Calculated properties

Calculations on Al1 Cr11 Fe2 [P4/mmm] with r2SCAN meta-GGA (remark: the magnetic order is undecided) yield a largest atom-resolved magnetic moment of 2.53 Bohr magnetons, a magnetisation μ0M of 0.14 T and a spin polarization ratio at the Fermi energy (absolute value) of 64 %.

Calculations on Ca6 Mo5 O24 V1 [P-1] with r2SCAN+U (remark: the magnetic order is undecided) yield a largest atom-resolved magnetic moment of 0.40 Bohr magnetons.

Calculations on O48 Sb1 W12 Y11 [Cm] with r2SCAN+U (remark: the magnetic order is undecided) yield a largest atom-resolved magnetic moment of 0.44 Bohr magnetons, a magnetisation μ0M of 0.15 T and an E(lowest non-FM order) − E(FM) of 0.0 meV per magnetic atom.

Calculations on Cu2 Ge3 O8 [C2/m] with r2SCAN+U+rVV10 yield a largest atom-resolved magnetic moment of 0.72 Bohr magnetons, a magnetisation μ0M of 0.00 T and an E(lowest non-FM order) − E(FM) of -6 meV per magnetic atom.